Crystal	Space group	Case	Method	Result
Sr5O4	R-3m	-	r2SCAN+rVV10	surface energy of the lowest termination of the easiest face 0.71 J/m²; work function of the lowest termination of the easiest face 3.69 eV
tetragonal La<sub>4</sub>GeSe<sub>3</sub>	I4/mmm	-	r2SCAN	surface energy of the lowest termination of the easiest face 0.55 J/m²; work function of the lowest termination of the easiest face 2.34 eV
trigonal Ir<sub>2</sub>Co<sub>6</sub>Mn	P-31m	element: Ir	r2SCAN	surface energy of the lowest termination of the easiest face 1.75 J/m²; work function of the lowest termination of the easiest face 5.02 eV; share of Ir in the easiest face as seen from above 62 %
tetragonal Ru<sub>7</sub>Ta<sub>4</sub>CsGe<sub>2</sub>As<sub>4</sub>	I-4m2	-	r2SCAN+rVV10	surface energy of the lowest termination of the easiest face 0.26 J/m²; work function of the lowest termination of the easiest face 1.76 eV
orthorhombic TaTi<sub>3</sub>Ba<sub>2</sub>As<sub>4</sub>O<sub>2</sub>	Pmma	-	r2SCAN	surface energy of the lowest termination of the easiest face 0.62 J/m²
La4Be63Si4	P-6	element: Si	r2SCAN	surface energy of the lowest termination of the easiest face 1.55 J/m²; work function of the lowest termination of the easiest face 4.89 eV; share of Si in the easiest face as seen from above 59 %
cubic LaBa<sub>7</sub>O<sub>8</sub>	Fm-3m	-	r2SCAN+rVV10	surface energy of the lowest termination of the easiest face 0.42 J/m²
orthorhombic Pt<sub>3</sub>Mo<sub>8</sub>Ti<sub>11</sub>Sc<sub>2</sub>B<sub>24</sub>	Pmmm	-	r2SCAN	surface energy of the lowest termination of the easiest face 1.69 J/m²
MoRu7	P-6m2	-	r2SCAN	surface energy of the lowest termination of the easiest face 2.62 J/m²; work function of the lowest termination of the easiest face 4.66 eV
BaSc8Zr31	P-6m2	-	r2SCAN	surface energy of the lowest termination of the easiest face 0.70 J/m²; work function of the lowest termination of the easiest face 1.89 eV
orthorhombic Al<sub>5</sub>Re<sub>3</sub>Sm<sub>4</sub>	C222<sub>1</sub>	-	r2SCAN	surface energy of the lowest termination of the easiest face 1.18 J/m²
tetragonal TiSc<sub>4</sub>N<sub>4</sub>	I4/m	-	r2SCAN	surface energy of the lowest termination of the easiest face 1.37 J/m²; work function of the lowest termination of the easiest face 2.76 eV
tetragonal ThSc<sub>9</sub>N<sub>10</sub>	P4/m	-	r2SCAN	surface energy of the lowest termination of the easiest face 0.88 J/m²; work function of the lowest termination of the easiest face 1.82 eV
rhombohedral Pt<sub>4</sub>YRb	R-3m	-	PBEsol	surface energy of the lowest termination of the easiest face 0.27 J/m²; work function of the lowest termination of the easiest face 1.48 eV
BaYAc2SbTe3	P4/mmm	-	r2SCAN+rVV10	surface energy of the lowest termination of the easiest face 0.44 J/m²; work function of the lowest termination of the easiest face 2.23 eV
monoclinic Cu<sub>3</sub>Ce<sub>2</sub>Sr<sub>10</sub>O<sub>6</sub>N<sub>6</sub>	C2/m	-	r2SCAN	surface energy of the lowest termination of the easiest face 0.58 J/m²; work function of the lowest termination of the easiest face 2.07 eV
tetragonal PtSc<sub>2</sub>ThSrGeN	P4/nmm	-	r2SCAN	surface energy of the lowest termination of the easiest face 0.41 J/m²; work function of the lowest termination of the easiest face 1.68 eV
orthorhombic InPtBa	Pnma	-	r2SCAN+rVV10	surface energy of the lowest termination of the easiest face 0.63 J/m²
orthorhombic PbRu<sub>2</sub>Sc<sub>4</sub>Ba	Cmcm	-	r2SCAN+rVV10	surface energy of the lowest termination of the easiest face 0.32 J/m²; work function of the lowest termination of the easiest face 2.13 eV
tetragonal W<sub>6</sub>La<sub>2</sub>BaSi<sub>6</sub>C<sub>3</sub>	P4/mmm	-	r2SCAN	surface energy of the lowest termination of the easiest face 0.15 J/m²; work function of the lowest termination of the easiest face 2.23 eV
KY4Ge5	Cmcm	-	r2SCAN	surface energy of the lowest termination of the easiest face 0.10 J/m²
hexagonal Ru<sub>47</sub>Re<sub>8</sub>Ca	P-6m2	-	r2SCAN	surface energy of the lowest termination of the easiest face 1.20 J/m²; work function of the lowest termination of the easiest face 1.92 eV
orthorhombic PdLaGe<sub>2</sub>	Cmcm	element: Pd	r2SCAN	surface energy of the lowest termination of the easiest face 0.85 J/m²; work function of the lowest termination of the easiest face 3.97 eV; share of Pd in the easiest face as seen from above 10 %
tetragonal AlLa<sub>4</sub>N<sub>3</sub>	I4mm	-	r2SCAN	surface energy of the lowest termination of the easiest face 0.74 J/m²
Z phase (NbCrN)	-	-	r2SCAN	surface energy of the lowest termination of the easiest face 1.18 J/m²; work function of the lowest termination of the easiest face 2.67 eV
tetragonal PtSc<sub>2</sub>ThBaGeN	P4/nmm	-	r2SCAN	surface energy of the lowest termination of the easiest face 0.23 J/m²; work function of the lowest termination of the easiest face 1.70 eV
orthorhombic Nb<sub>2</sub>ThC<sub>3</sub>	Immm	-	PBEsol	surface energy of the lowest termination of the easiest face 1.81 J/m²
tetragonal MnTaSb	P4/nmm	-	r2SCAN	surface energy of the lowest termination of the easiest face 0.53 J/m²; work function of the lowest termination of the easiest face 3.79 eV
LaAc2GaN3	P21	-	PBEsol	surface energy of the lowest termination of the easiest face 0.56 J/m²; work function of the lowest termination of the easiest face 1.66 eV
orthorhombic Cu<sub>11</sub>Sc<sub>3</sub>	Immm	-	r2SCAN	surface energy of the lowest termination of the easiest face 1.33 J/m²; work function of the lowest termination of the easiest face 3.83 eV
hexagonal Al<sub>3</sub>Ti<sub>7</sub>B<sub>20</sub>	P6/mmm	-	r2SCAN	surface energy of the lowest termination of the easiest face 1.24 J/m²; work function of the lowest termination of the easiest face 4.71 eV
BaCaLa6Cu4N8	Amm2	-	r2SCAN	surface energy of the lowest termination of the easiest face 0.55 J/m²; work function of the lowest termination of the easiest face 1.51 eV